Q: What does DFT (r2SCAN) give for Co4 Ge1 La2 Si3 (space group P4mm, tetragonal)?
A: The germanium electric field gradient (Vzz) is 8.39 ×10²¹ V/m², the EFG asymmetry (Ge) is 0.12, the Ge quadrupolar coupling constant CQ (absolute value) is 39.8 MHz and the max. NQR freq. (Ge) is 6.62 MHz.

Q: What does r²SCAN+rVV10 give for ordered Sc2Te2.5S0.5 (space group C2/m, monoclinic)?
A: The sulfur electric field gradient (Vzz) is -1.55 ×10²¹ V/m², the EFG asymmetry (S) is 0.47, the S quadrupolar coupling constant CQ (absolute value) is 2.60 MHz and the max. NQR freq. (S) is 1.35 MHz.